Computed values

crystal & case & theory & electron affinity [eV] \\
\hline
AsCrS4 & two-dimensional crystal, with the lattice vectors of CrPS4 & HSE06 & 5.18 \\
WS2 (tungsten(IV) sulfide) & two-dimensional crystal, -1% equibiaxial in-plane strain & HSE06 & 3.81 \\
MgI2 & sheet & HSE06 & 2.50 \\
GeO (germanous oxide) & two-dimensional crystal & WC & 3.51 \\